First-principles data

Calculations on silver arsenate (Ag3AsO4) (P-43n) with revTPSS yield an electronic DOS in a window of about ±0.4 eV centered on the Fermi energy of 0.326 states/eV per atom.
Calculations on GeSi4C (P3m1) with GFN1-xTB (tight binding) yield an electronic DOS in a window of about ±0.4 eV centered on the Fermi energy of 0.121 states/eV per atom.
Calculations on FeB-type titanium monosilicide with PBEsol yield an electronic DOS in a window of about ±0.4 eV centered on the Fermi energy of 0.420 states/eV per atom.
Calculations on the (001) surface of Nb2MoSi6 (C222) (19.6 Å film) with r²SCAN yield an average nearest-neighbor distance of 2.550 Å, a slab thickness d between the centres of the outermost atoms of 17.43 Å and a min. internuclear distance of 2.526 Å.
With PET-MAD-S 1.6 (machine-learned potential), we obtain for L11 PtCu (R-3m) a mean atomic volume of 13.6 Å³/atom.
With PET-MAD-S 1.6+D3(BJ) (machine-learned potential), we obtain for a nanosheet of InGaSe2 (P63mc) (N = 3 layers) a cleavage energy Ecl of 0.30 J m⁻².
Calculations on CoNiAs2 (Pnnm) with LDA (remark: doubtful: it includes the strain energy of another functional's geometry) yield an enthalpy of formation of -0.30 eV/atom.
With rVV10, we obtain for Ti3Ta3Al2C4 (P3m1) (remark: doubtful: it includes the strain energy of another functional's geometry) an enthalpy of formation of -0.69 eV/atom.
Calculations on a Ga dopant on a Co site (GaCo) in cobalt aluminate spinel (1 in every 8 substituted) with PBEsol (remark: doubtful: the moment doesn't fit the electron count, so bands are partly filled on this k-mesh) yield a cell spin magnetic moment of 2.881 μB and a largest single-site spin moment (m_max) of 2.228 μB.
With PBEsol, we obtain for the (110) surface of B2 ScRu (Pm-3m) (9.0 Å film) a surface energy per unit area of 2.07 J m⁻².
Calculations on MgCd3Zn2O6 (P3m1) with SevenNet-0 (machine-learned potential) yield a GH of 24.41 GPa, an aggregate Young's modulus Y (VRH) of 67.89 GPa, a C11 of 135.7 GPa, a C12 of 82.63 GPa, a C13 of 83.74 GPa and a C33 of 165.3 GPa.
With LDA, we obtain for a nanosheet of WSSe (R3m) (N = 5 layers) (remark: doubtful) an electron work function of 5.80 eV.
Calculations on the (010) surface of Sc2Pt3Si2 (Pbam) (4.4 Å film) with vdW-DF-cx yield an electronic DOS in a window of about ±0.2 eV centered on the Fermi energy of 0.599 states/eV per atom.
Calculations on CoRh2CuAl8 (Cmmm) with PET-OMat-S (machine-learned potential) yield an enthalpy of formation of -0.46 eV/atom.
With r²SCAN, we obtain for a neutral As-on-Sb antisite (AsSb) in In4PAs2Sb (P3m1) (32-atom supercell, referenced to the pure elements) an E_form of -0.46 eV.
Calculations on YScN2 (110) (P4/mmm) (film 4.7 angstroms in thickness) with PBE yield an ionization potential (IP) of 2.75 eV.
Calculations on Ga2AlP3 (11-20) (P3m1) (film 3.9 angstroms in thickness) with PBE yield a calculated minimum direct energy gap of 2.111 eV.
Calculations on akimotoite (magnesium metasilicate) with SevenNet-0 (machine-learned potential) yield a C44 of 86.22 GPa, a Poisson's ratio from the Hill-averaged bulk and shear moduli of 0.248, a polycrystalline longitudinal sound velocity of 9.455 km/s, a shear sound speed (polycrystalline) of 5.470 km/s and an elastic Debye temperature θD of 866.5 K. In experiments on it, the C44 is 106 GPa (ilmenite, single crystal), the Poisson's ratio is 0.24 (akimotoite), the longitudinal speed of sound is 10.11 km/s (ilmenite, 298 K, VRH aggregate from single-crystal moduli), the transverse speed of sound is 5.89 km/s (ilmenite, 298 K, isotropic average from elastic moduli) and the Debye temperature is 943 K (ilmenite, 298 K, from elastic constants, from room-temperature elastic moduli).
Calculations on CsCl-type CoFe (110) (film 8.0 angstroms in thickness) with PBE yield an electronic DOS in a window of about ±0.2 eV centered on the Fermi energy of 0.662 states/eV per atom, a spin polarisation of the electronic states near the Fermi level of -61.99 % and a largest single-site spin moment (m_max) of 2.881 μB.
With r²SCAN, we obtain for hcp lanthanum (10-10) (film 12.7 angstroms in thickness) (remark: doubtful: it includes the strain energy of another functional's geometry) a surface energy per unit area of 0.77 J m⁻².
Calculations on a neutral Cd vacancy (VCd) in CdSnPAs (R3m) (cell size N_atoms = 28) with PBEsol yield an average outward movement of the atoms coordinating the defect site of -0.498 Å and a maximum change in position of a host atom of 0.621 Å.
Calculations on a nanosheet of MgZnCl4 (C2/m) (N = 4 layers) with PBE+D3(BJ) yield an average nearest-neighbor distance of 2.480 Å, a thickness between the outermost atoms of 20.34 Å and a mean spacing of neighbouring layers of 5.857 Å.
With LDA, we obtain for Pb5S4Se (Immm) (remark: doubtful: it includes the strain energy of another functional's geometry) an enthalpy of formation of -0.61 eV/atom.
With MACE-MPA-0+D3(BJ) (machine-learned potential), we obtain for Ga substituting for Mg in wurtzite MgO (P63mc) (1 in 18) a substitution energy of 2.36 eV.